Computed values

r²SCAN gives the hcp Ru(0001) / 7 atomic planes of Ta-terminated rock-salt TaN(111) / fcc Cu(111) junction (films in order from the bottom, supercell of 12/9/13 surface cells, strained ≤ 1.4% to match, close-packed rows of each film at 30° then 14° to those of the film below) (remark: an idealized interface; a lower structure may exist) a d between TaN and overlying copper of 2.19 Å, a nearest-neighbor N-Cu distance (shortest) across the upper TaN/Cu interface of 3.40 Å and a nearest-neighbor Ta-Cu distance (shortest) across the upper TaN/Cu interface of 2.46 Å. r²SCAN predicts that the hcp Ru(0001) / 4 atomic planes of hcp Re(0001) / hcp Ru(0001) junction (lowest layer listed first, strain within 1.3%, close-packed rows parallel) (remark: an idealized interface) has an interlayer distance between the lower Ru and Re of 2.13 Å and a Ru–Re distance of closest approach between the Re interlayer and the Ru beneath it of 2.65 Å. r²SCAN predicts that the Mo-terminated A15 Mo3Al(001) / 7 atomic planes of Ta-terminated rock-salt TaN(111) / Mo-terminated A15 Mo3Al(001) junction (films in order from the bottom, supercell of 5/15/5 surface cells, strained ≤ 2.1% to match, close-packed rows of each film at 13° then 13° to those of the film below) (remark: an idealized interface; a lower structure may exist) has an interfacial separation between TaN and the overlying Mo3Al of 1.84 Å, a minimum N–Mo separation across the TaN/upper Mo3Al interface of 3.34 Å, a minimum Ta–Al separation across the TaN/upper Mo3Al interface of 2.74 Å and a minimum Ta–Mo separation across the TaN/upper Mo3Al interface of 2.40 Å. r2SCAN+rVV10 gives the bcc W(110) / one sheet of 2H-TaS2 / bcc W(110) junction (layers listed bottom up, coincidence at 11:8:11 surface cells, strain ≤ 2%, successive twists 11° then 11° between close-packed directions, zigzag direction for the 2D sheet) (remark: an idealized interface) an interlayer spacing (between the lower W and the 2H-TaS2) of 2.29 Å, a shortest W-S distance (between the lower W and the 2H-TaS2) of 2.42 Å and a shortest W-Ta distance (between the lower W and the 2H-TaS2) of 3.72 Å. r²SCAN predicts that the C49 ZrSi2(001) / 4 atomic planes of hcp Ru(0001) / C49 ZrSi2(001) junction (listed from the bottom up, matched at 4:17:4 surface cells, strained by up to 2.5%, each crystal's close-packed rows turned from the last one's by 10° then 10°) (remark: an idealized interface) has an interlayer spacing (between the lower ZrSi2 and the Ru) of 2.06 Å, a closest Si–Ru contact between the ruthenium layer and the ZrSi2 below it of 2.31 Å and a closest Zr–Ru contact between the ruthenium layer and the ZrSi2 below it of 2.51 Å. r²SCAN predicts that the fcc Ir(111)/rocksalt TiN(001)/fcc Ir(111) heterostructure with a TiN thickness of 6 atomic planes (bottom-to-top order, 16:11:16 commensurate interface supercell (surface cells per layer), max. strain 2.4%, layer-to-layer twist of close-packed rows 4°, then 4°, top electrode twinned with respect to the bottom one) (remark: an idealized interface) has a d between TiN and overlying iridium of 2.42 Å, a nearest-neighbor N-Ir distance (shortest) across the upper TiN/Ir interface of 2.14 Å and a nearest-neighbor Ti-Ir distance (shortest) across the upper TiN/Ir interface of 2.51 Å. r²SCAN predicts that the bcc W(110) / 6 atomic planes of Ta-terminated anti-CdI2-type Ta2N(0001) / bcc W(110) junction (bottom → top, 9:8:9 surface cells, ε_max = 2.1%, close-packed rows ∥) (remark: an idealized interface) has an interlayer gap between the lower W and the Ta2N of 2.35 Å, a d_min(W-N) between the bottom W and the Ta2N of 3.73 Å and a d_min(W-Ta) between the bottom W and the Ta2N of 2.75 Å. r²SCAN gives the hcp Ru(0001) / MnP-type NiSi(010) junction (listed from the bottom up, matched at 13:3 surface cells, strained by up to 2.8%, each crystal's close-packed rows turned from the last one's by 3°) (remark: an idealized interface; a lower structure may exist) an interface interlayer spacing, Ru below, NiSi above of 2.07 Å, a shortest cross-interface Ru-Si distance, bottom Ru to top NiSi of 2.34 Å and a shortest cross-interface Ru-Ni distance, bottom Ru to top NiSi of 2.44 Å. r²SCAN predicts that the fcc Rh(111) / 4 atomic planes of W2N (fcc metal with ordered N in half of its octahedral holes)(001) / fcc Rh(111) junction (stack listed bottom to top, 15:5:15 surface unit cells, maximum strain 2%, twist between close-packed rows of successive crystals 4° then 4°, leads aligned) (remark: an idealized interface; a layer is distorted or partly rebuilt; a lower structure may exist) has a d between W2N and overlying rhodium of 2.33 Å, a nearest-neighbor N-Rh distance (shortest) across the upper W2N/Rh interface of 2.52 Å and a nearest-neighbor W-Rh distance (shortest) across the upper W2N/Rh interface of 2.36 Å. r²SCAN gives the bcc Nb(110) / bcc Mo(110) junction (lowest layer listed first, strain within 2.4%, close-packed rows parallel) (remark: an idealized interface) an interlayer spacing at the Nb (bottom)/Mo (top) interface of 2.26 Å and a minimum interatomic distance d_min between the lower Nb slab and the upper Mo slab of 2.78 Å. r²SCAN gives the fcc Rh(111) / 4 atomic planes of bcc Mo(110) / fcc Rh(111) junction (listed from the bottom up, matched at 6:5:6 surface cells, strained by up to 3%, each crystal's close-packed rows turned from the last one's by 19° then 19°, the two leads twinned) (remark: an idealized interface; a lower structure may exist) an interlayer distance between the lower Rh and Mo of 2.24 Å and a Rh–Mo distance of closest approach between the Mo interlayer and the Rh beneath it of 2.42 Å. r²SCAN predicts that the CsCl-type RuSi(110) / 7 atomic planes of Ta-terminated rock-salt TaN(111) / CsCl-type RuSi(110) junction (listed from the bottom up, matched at 8:11:8 surface cells, strained by up to 3.6%, each crystal's close-packed rows turned from the last one's by 8° then 8°) (remark: an idealized interface) has an interface distance d_int between TaN and the bottom RuSi of 2.29 Å, a nearest-neighbor Si-N distance (shortest) across the lower TaN/RuSi interface of 3.44 Å, a nearest-neighbor Si-Ta distance (shortest) across the lower TaN/RuSi interface of 2.46 Å, a nearest-neighbor Ru-N distance (shortest) across the lower TaN/RuSi interface of 3.64 Å and a nearest-neighbor Ru-Ta distance (shortest) across the lower TaN/RuSi interface of 2.51 Å.